{"formula": "near-interface O vacancy complexed with 2 F atoms at a-Al₂O₃/β-Ga₂O₃(2̄01)", "case": "1.1 Å into β-Ga₂O₃ from interface 1", "xc": "DFT (r2SCAN)", "remark": "one site in one model; shallow levels aren't counted; includes a wider rearrangement of the stack", "stable charge with the Fermi level at the VBM of β-Ga₂O₃ [e]": 2, "equilibrium charge state for E_F at E_C of β-Ga₂O₃ [e]": 0.00}
{"formula": "an O vacancy near the interface of amorphous SiO2 on β-Ga2O3(-201)", "case": "1.0 Å into the β-Ga2O3 from interface 1", "xc": "HISS", "remark": "one site in one model; shallow levels aren't counted", "stable charge with the Fermi level at the VBM of β-Ga₂O₃ [e]": 2, "equilibrium charge state for E_F at E_C of β-Ga₂O₃ [e]": 0.00}